Simulation summary

compound	space group	theory	result
HfZrFe2	P4/mmm	DFT-r2SCAN	Hf–Fe nearest-neighbor distance 2.74 angstrom; Zr–Fe nearest-neighbor distance 2.74 angstrom
monoclinic Y$_6$CTe$_3$S$_2$	C2/m, #12	DFT-r2SCAN	calculated band gap 0.00 eV